Compound & System & Functional & Remark & Lower bound on the imaginary frequency of the transition state [1/cm] \\
\hline
NH$_2$/NH-terminated β-Si$_3$N$_4$(0001) (6.0 and 6.0 nm⁻², respectively) & reaction N-SiH2(SiH3)* + NH3 → N-SiH2(NH2)* + SiH4 (co-reactant's ligand exchange; following N-H* + Si3H8 → N-SiH2(SiH3)* + SiH4; the grafted Si is bonded to one NH of the surface), lateral cell size 1.50 nm² & r2SCAN+rVV10 & so low a frequency is only rough & 156 \\
α-cristobalite SiO$_2$(101) with a single-silanol density of 4.9 nm⁻² & reaction Ge-O-H* + SiMe3(NMe2) → Ge-O-SiMe3* + HNMe2 (next cycle's ligand exchange; following O-H* + GeCl4 → O-GeCl3* + HCl and then O-GeCl3* + H2O → O-GeCl2(OH)* + HCl and then O-GeCl2(OH)* + H2O → O-GeCl(OH)2* + HCl and then O-GeCl(OH)2* + H2O → O-Ge(OH)3* + HCl; the grafted Ge is bonded to one O of the surface), lateral cell size 1.63 nm² & r2SCAN+rVV10 & so low a frequency is only rough & 80 \\